* O vacancy plus added NH near the interface between amorphous Al$_{2}$O$_{3}$ and the amorphous In$_{3}$GaZn$_{2}$O$_{8}$ beneath it, 0.4 Å into the amorphous In3GaZn2O8 from interface 1: r2SCAN (remark: one site in one model; this method missed its lab check) r(N-H) at charge +3 1.029 Å, harmonic-approximation N-H stretch wavenumber ν̃ at q = +3 3293 cm^-1, fundamental N-H stretch frequency (anharmonic), charge state +3 3121 cm^-1, harmonic N-D stretch wavenumber at charge state +3 2406 cm^-1, anharmonic N-D stretch wavenumber at charge state +3 2314 cm^-1
* otherwise H-passivated (110) surface of Ge, band of the antisymmetric deformation of GeH3 bonded to Ge (2 modes per cell) at the reacting site after the step GeH4(g) → GeH3* + H* (at two bonded surface atoms (bare Ge and bare Ge)), 1.4 nm² cell: PBEsol (remark: the product may have lower forms) harmonic vibrational frequency (intensity-weighted average) 830 cm^-1
* Cu$_{2}$O(100) surface bearing 5.6 bridging OH groups per nm², representing the native oxide of copper, reaction OH* + H2 → H* + H2O, 1.43 nm² cell, gas at 10 Pa: transition-state theory on rev-vdW-DF2//r2SCAN+rVV10 (remark: r2SCAN+rVV10 missed its lab check on barriers) log10 of the site-normalised net rate (s⁻¹) at 150 °C, parallel reactions not considered -9.1, log10 of the site-normalised net rate (s⁻¹) at 250 °C, parallel reactions not considered -6.8, log10 of the site-normalised net rate (s⁻¹) at 350 °C, parallel reactions not considered -5.2, log10 of the site-normalised net rate (s⁻¹) at 450 °C, parallel reactions not considered -4.0
* H atom loss from gaseous SnH(NH$_{2}$) to form Sn(NH$_{2}$): CCSD(T)//ωB97X-D3(BJ) (remark: not checked against measurements) BDE at 0 K 2.70 eV
* amorphous In-Ga oxide (In:Ga = 3:1), In atom (bonded to 6 O at 2.07 to 2.39 Å), defect-free, quenched sample 1: HSE06 on r2SCAN geometries (remark: such values missed their lab check, which had only other elements; a learned potential made the glass) ¹¹⁵In NMR quadrupolar coupling parameter C_Q -267 MHz
* Si$_{0.5}$Ge$_{0.5}$(100)-(2×1) slab with every dimer atom bonded to a single F, etch step (*Si)2(*SiF)GeF + F(g) → (*Si)(*SiF)GeF2 + *Si• (F• breaking the Ge-Si back bond, from the Ge side), at a site where one Ge atom starts bonded to F at 1.74, Si at 2.40, Si at 2.41, Si at 2.46 Å, 1.22 nm² cell: HSE06-D3(BJ)//r2SCAN+rVV10 (remark: not checked against measurements; its electronic state is in doubt; one random arrangement of the alloy) energy of reaction, separated reactants to product -2.67 eV
* (2×2)-O/Ru(0001) (0.25 ML, hcp hollow), As atom (bonded to 3 H, and to Ru of the surface) of intact adsorbed AsH3, coverage 0.99 per nm²: r2SCAN+rVV10 (remark: at best metastable, as a reacted form is lower) d(As–H) 1.51 Å, bond length between adsorbate As and surface Ru 2.44 Å, vertical distance above the highest heavy atom of the adsorbate-free surface 1.3 Å
* thermal ALD of Rh on Rh(111) using sequential pulses of Rh(C$_{2}$H$_{4}$)$_{2}$(acac), CH$_{3}$CH$_{2}$I and H$_{2}$, doses: 10 Pa for 2 s then 100 Pa for 10 s then 100 Pa for 10 s, with 5 s purges, acac: acetylacetonate: a mean-field microkinetic model on r2SCAN+rVV10//rev-vdW-DF2 (worse than guessing on published processes) (remark: this model missed its lab check; the model has no sink for the precursor's carbon, so any that stays limits growth; the slab's lower magnetic state isn't used; no growth of Rh; that may be false, as this functional puts deposition too far uphill; not yet steady) net per-cycle Rh growth at 100 °C 0.010 atoms/nm²